First-principles data

- Si2N2O, recoiling Si atom, sinoite structure, axes c < b < a, bonded to 3 N and 1 O, 200-atom cell at 0 K, kicked along [0.15 0.22 -1], 48° from pointing at a bonded neighbour, on a line that passes 0.8 Å from the N atom 3.1 Å ahead: r2SCAN molecular dynamics peak kinetic energy of the most energetic secondary recoil for a primary recoil of 11.9 eV 2.0 eV, peak kinetic energy of the most energetic secondary recoil for a primary recoil of 14.3 eV 2.2 eV, peak kinetic energy of the most energetic secondary recoil for a primary recoil of 17.2 eV 2.4 eV, peak kinetic energy of the most energetic secondary recoil for a primary recoil of 20.6 eV 2.8 eV, peak kinetic energy of the most energetic secondary recoil for a primary recoil of 24.8 eV 3.0 eV, peak kinetic energy of the most energetic secondary recoil for a primary recoil of 29.7 eV 3.3 eV
- gallium nitride in P6_3mc, PKA on the Ga sublattice, wurtzite, PKA bonded to 4 N, 192-atom supercell at 0 K, recoil along [-0.52 1 -0.48 0.13], 41° from the nearest bond direction, impact parameter 0.5 Å to the Ga atom 3.2 Å ahead: r2SCAN molecular dynamics peak kinetic energy of the most energetic secondary recoil for a primary recoil of 11.9 eV 2.0 eV, peak kinetic energy of the most energetic secondary recoil for a primary recoil of 14.3 eV 2.7 eV, peak kinetic energy of the most energetic secondary recoil for a primary recoil of 17.2 eV 3.6 eV, peak kinetic energy of the most energetic secondary recoil for a primary recoil of 20.6 eV 4.8 eV, peak kinetic energy of the most energetic secondary recoil for a primary recoil of 24.8 eV 6.3 eV, peak kinetic energy of the most energetic secondary recoil for a primary recoil of 29.7 eV 8.3 eV